First-principles data

crystal  symmetry  system  method  remark  result  measured
rhombohedral MgS2  R-3m, no. 166  +4.5% [0001]/[1-100] shear strain  DFT (PBEsol)  doubtful  static εr 9.2  -
tetragonal ZrS2  P42/nmc, no. 137  -  hybrid DFT (HSE06)  -  calculated bandgap 1.65 eV  ZrS2 (P-3m1): band gap = 1.82 eV
orthorhombic TlBiBr4  Cmmm, no. 65  -  PET-OMAD-S (machine-learned potential)  -  heat of formation -0.85 eV atom⁻¹  -
PbGeO4  Pmn21  -  SevenNet-0+D3(BJ) (machine-learned potential)  -  heat of formation -1.26 eV atom⁻¹  -
rhombohedral ScInO3  R-3, no. 148  -  MACE-MPA-0 (machine-learned potential)  -  total-energy difference E − E(ordered R3c) -8.598 meV/atom  -
orthorhombic LaV2GeSi  Imma, no. 74  -  DFT (PBE)  -  volume 19.2 Å³/atom  -
tetragonal Sr2RhO4  I4/mmm, no. 139  under 5 GPa pressure  DFT (PBEsol)  -  volume 13.0 Å³/atom  -
TaMnFe  Amm2  -  DFT (PBEsol)  -  density of states within about 0.4 eV of the Fermi energy 1.277 states/eV per atom; DOS spin polarization near EF -0.68 %; largest local spin magnetic moment μ_spin 0.625 μ_B  -